First-principles data

LDA (VWN) run on trigonal Ge2SbScTe5 [P3m1, trigonal] finished: computed lowest direct band-gap energy E_dir = 0.513 eV
DFT-r2SCAN run on trigonal HgS2Sn [P-3m1, trigonal] finished: computed lowest direct band-gap energy E_dir = 0.777 eV
evGW0@r2SCAN run on monoclinic F5GaMg [C2/c, monoclinic] finished: computed lowest direct band-gap energy E_dir = 10.55 eV
DFT-r2SCAN run on orthorhombic CdTe3Zn2 [Cmc21, orthorhombic] finished: computed lowest direct band-gap energy E_dir = 1.576 eV
DFT-HSE06 run on rhombohedral LuNaTe2 [R-3m, rhombohedral] finished: computed lowest direct band-gap energy E_dir = 3.251 eV
HSE12s run on orthorhombic BiO4Sb [Cmmm, orthorhombic] finished: computed lowest direct band-gap energy E_dir = 3.217 eV
r2SCAN0 run on vacancy-ordered double perovskite Br6Rb2Se [Fm-3m, cubic] finished: computed lowest direct band-gap energy E_dir = 3.670 eV
DD-RSH-CAM run on tetragonal H8Sn [I-4m2, tetragonal], 1 GPa finished: computed lowest direct band-gap energy E_dir = 8.603 eV